[PET-OMat-S (machine-learned potential)] RuRh4Ti5 (P4/mmm) (remark: without LO-TO splitting): top zone-centre optical mode = 296 cm⁻¹
[DFT-LDA] InLiHf2 (P4/mmm): average DOS within approximately ±0.2 eV of the Fermi level = 0.445 states/eV per atom, Fermi velocity averaged over the Fermi surface = 3.147 10⁵ m/s
[MACE-MPA-0 (machine-learned potential)] AlNbO4 (aluminium niobate) (Cmmm) (remark: without LO-TO splitting): top zone-centre optical mode = 781 cm⁻¹
[HSE] Ti2Hf2CN3 (P-3m1): C33 = 657.8 GPa, C44 = 83.99 GPa, isotropic Poisson ratio (VRH) = 0.270, longitudinal acoustic velocity (polycrystalline average) = 6.910 km/s, transverse sound velocity vt of the polycrystalline aggregate = 3.878 km/s, Debye temperature ΘD from the average sound velocity = 582.9 K
[GGA-PBEsol] Ca2BaSeO6 (R-3): Debye temperature ΘD from the average sound velocity = 429.2 K
[r²SCAN] MoTiCN (Pmm2): λ = 0.667, electronic mean free path at T = 300 K = 2.495 nm
[r²SCAN] stannite-type CZGSe, -1% biaxial strain in the (001) plane: out-of-plane strain normal to (001) = 1.195 %
[r²SCAN] CdZn2S2Se (Cmc2_1): volume = 22.3 Å^3/atom
[r²SCAN] Au3Mo2Mg (P4/mmm), on the lattice of MgMo2Rh3: mean distance to the closest neighbouring atom = 2.701 Å, Au-site bond length averaged over the 12 nearest neighbours = 2.747 Å
[PBEsol+SOC] RuFe3Sc4 (Im-3m): magnetization M = 0.33 Bohr magnetons per atom
[SevenNet-l3i5 (machine-learned potential)] Sr2GeS4 (P2_1/m): volume = 25.9 Å^3/atom
[GGA-PBEsol] Na3MoO3F3 (R3), -4.5% biaxial strain in the (0001) plane, other dimensions held (remark: without LO-TO splitting): top zone-centre optical mode = 929 cm⁻¹
[HSE] Li2CdSiSe4 (I-4): formation energy = -0.95 eV per atom
[MACE-MPA-0 (machine-learned potential)] Sn2AlCuO6 (R3): shear modulus (VRH average) = 64.77 GPa, Young's modulus (Voigt–Reuss–Hill average) = 171.9 GPa, C11 = 294.9 GPa, C12 = 151.8 GPa, C13 = 99.08 GPa, C33 = 228.6 GPa
[DFT-LDA] YAgSeS (P3m1), 1 + 1 superlattice (remark: doubtful: it includes the strain energy of another functional's geometry): formation energy = -1.28 eV per atom
[MACE-MPA-0 (machine-learned potential)] P2Te2S (R-3m) (remark: doubtful: it includes the strain energy of another functional's geometry): formation energy = 0.20 eV per atom